* MgCa₃O₄ [Cmmm, orthorhombic], O monovacancy (V_O), Wyckoff site 4h, x = 0.26, y = 0, z = 0.5: r2SCAN with HSE06 band edges (remark: further charges may be stable) transition level above valence band (+2/+1) 2.50 eV, transition level below conduction band (+2/+1) 3.12 eV, transition level above valence band (+1/0) 3.87 eV, transition level below conduction band (+1/0) 1.74 eV